Calculated properties

Within LAK on r2SCAN geometries, an O atom (bonded to 3 Ga; 2.89 Å from the defect) at an O vacancy (charge +2; the missing O was bonded to 3 Ga; nearest metals Ga at 1.9 Å, Ga at 2.4 Å, Ga at 2.7 Å, Ga at 3.0 Å and Ga at 3.2 Å) in amorphous Ga2O3 (remark: such values missed their lab check; a learned potential made the glass) is found to have a quadrupole coupling C_Q of ¹⁷O of 5.91 MHz. An O atom (bonded to 4 Zn at 1.92 to 2.12 Å) in amorphous In-Zn oxide (In:Zn = 1:5) (defect-free, quenched sample 6) was studied in LAK on r2SCAN geometries (remark: such values missed their lab check; a learned potential made the glass; the sign means little, as η is near 1), where its quadrupole coupling C_Q of ¹⁷O equals 2.05 MHz. Within LAK on r2SCAN geometries, an O atom (bonded to 2 In and 1 Zn at 1.89 to 2.21 Å) in amorphous In-Zn mixed oxide with a molar In-to-Zn ratio of 2:1 (defect-free, melt-quenched sample 6) (remark: such values missed their lab check; a learned potential made the glass) is found to have a quadrupole coupling C_Q of ¹⁷O of 4.25 MHz. An O atom (bonded to 1 In and 2 Ga; 3.22 Å from the defect) at interstitial H (charge +1; as a hydroxyl; nearest metals Ga at 2.4 Å, Ga at 2.5 Å, Ga at 2.5 Å, Ga at 2.6 Å and In at 3.2 Å) in amorphous In-Ga mixed oxide with a molar In-to-Ga ratio of 1:1 was studied in HSE06 on r2SCAN geometries (remark: such values missed their lab check; a learned potential made the glass), where its quadrupole coupling C_Q of ¹⁷O equals 3.61 MHz. An O atom (bonded to 3 In; 2.79 Å from the defect) at an O vacancy (charge +2; the missing O was bonded to 4 In; nearest metals In at 2.0 Å, In at 2.6 Å, In at 2.6 Å, In at 2.7 Å and In at 3.6 Å) in amorphous In-Ga-Zn oxide (In:Ga:Zn = 4:1:1) was studied in r²SCAN (remark: such values missed their lab check; a learned potential made the glass; includes a lasting rearrangement of the glass), where its quadrupole coupling C_Q of ¹⁷O equals 4.61 MHz and its field-gradient asymmetry η equals 0.44. An O atom (bonded to 2 In and 1 Ga; 2.89 Å from the defect) at an O vacancy holding one H (charge -1; as H on metal; the missing O was bonded to 1 In and 2 Ga; nearest metals Ga at 1.8 Å, In at 2.4 Å, Ga at 2.8 Å, In at 3.4 Å and Ga at 3.5 Å) in a-InGaZnO (In:Ga:Zn = 3:2:1) was studied in r²SCAN (remark: such values missed their lab check; a learned potential made the glass; it may ionize in a larger cell; metals trap two of the electrons, and in HSE06 such forms are almost never as stable as charge +1), where its quadrupole coupling C_Q of ¹⁷O equals 5.78 MHz and its field-gradient asymmetry η equals 0.17. Within LAK on r2SCAN geometries, an O atom (bonded to 2 Ga and 1 Zn; 3.20 Å from the defect) (the lower in coupling of 2 such) at an O vacancy (charge +2; the missing O was bonded to 3 Ga; nearest metals Ga at 1.9 Å, Ga at 1.9 Å, Ga at 2.1 Å, Ga at 3.2 Å and Zn at 3.5 Å) in amorphous Ga-Zn mixed oxide with a molar Ga-to-Zn ratio of 2:1 (remark: such values missed their lab check; a learned potential made the glass; includes a lasting rearrangement of the glass; the sign means little, as η is near 1) is found to have a quadrupole coupling C_Q of ¹⁷O of -5.19 MHz. Within HSE06 on r2SCAN geometries, an O atom (bonded to 2 In and 2 Zn; 2.89 Å from the defect) at an O vacancy holding one H (charge -1; as H on metal; the missing O was bonded to 2 In and 2 Zn; nearest metals Zn at 1.9 Å, In at 2.1 Å, In at 2.3 Å, Zn at 2.7 Å and Zn at 3.2 Å) in amorphous In-Zn oxide (In:Zn = 1:2) (remark: such values missed their lab check; a learned potential made the glass; it may ionize in a larger cell; metals trap two of the electrons, and in HSE06 such forms are almost never as stable as charge +1) is found to have a quadrupole coupling C_Q of ¹⁷O of -1.22 MHz. An O atom (bonded to 4 Zn at 1.96 to 2.04 Å) in a-InGaZnO (In:Ga:Zn = 1:3:6) (defect-free, melt-quenched sample 5) was studied in r2SCAN with semicore states (remark: such values missed their lab check; a learned potential made the glass), where its quadrupole coupling C_Q of ¹⁷O equals -2.26 MHz. Within HSE06 on r2SCAN geometries, an O atom (bonded to 1 In, 1 Ga and 1 Zn; to 1 In, 2 Ga and 1 Zn without the defect; 2.88 Å from the defect) at interstitial H (charge -1; as a hydroxyl; nearest metals Ga at 2.4 Å, Ga at 2.8 Å, Zn at 2.8 Å, In at 2.9 Å and In at 3.1 Å) in a-InGaZnO (In:Ga:Zn = 2:3:1) (remark: such values missed their lab check; a learned potential made the glass; it may ionize in a larger cell; metals trap two of the electrons, and in HSE06 such forms are almost never as stable as charge +1; includes a lasting rearrangement of the glass) is found to have a quadrupole coupling C_Q of ¹⁷O of 5.54 MHz. Within r2SCAN with semicore states, an O atom (bonded to 4 In at 2.08 to 2.34 Å) in amorphous In-Ga mixed oxide with a molar In-to-Ga ratio of 2:1 (defect-free, melt-quenched sample 5) (remark: such values missed their lab check; a learned potential made the glass; the sign means little, as η is near 1) is found to have a quadrupole coupling C_Q of ¹⁷O of 1.66 MHz. Within LAK on r2SCAN geometries, an O atom (bonded to 2 In and 1 Ga; 3.53 Å from the defect) at interstitial H (charge -1; as H on metal; nearest metals Ga at 1.6 Å, Ga at 1.8 Å, Ga at 2.9 Å, Ga at 3.1 Å and In at 3.2 Å) in amorphous In-Ga oxide (In:Ga = 1:2) (remark: such values missed their lab check; a learned potential made the glass; usually not the lowest form at this charge; includes a lasting rearrangement of the glass) is found to have a quadrupole coupling C_Q of ¹⁷O of 4.50 MHz.